According to DLPNO-CCSD(T)/CBS//B3LYP-D4 plus ωB97M-V/SMD solvation with no outer waters and a literature proton hydration energy, the reaction [Ru(C₂H₃N₃)(H₂O)₅]²⁺ ⇌ [Ru(C₂H₂N₃)(H₂O)₅]⁺ + H⁺ in aqueous solution (ligand, in any protonation state: 1,2,4-triazole) (remark: the same calculation in ωB97M-V/SMD missed its lab check; the method's mean absolute error on like measurements is 4.4 log units) has a pK_a at 25 °C of 6.3.